First-principles data

ordered CuCNSe0.25S0.75 [R3m] by TPSS (remark: doubtful: it includes the strain energy of another functional's geometry) -> ΔH_mix relative to CuCNS (R3m) and CuCNSe (R3m) 1.457 meV/atom
Cu2C2N2SeS [Pm] by TPSS (remark: doubtful: it includes the strain energy of another functional's geometry) -> ΔH_mix relative to CuCNS (R3m) and CuCNSe (R3m) 1.884 meV/atom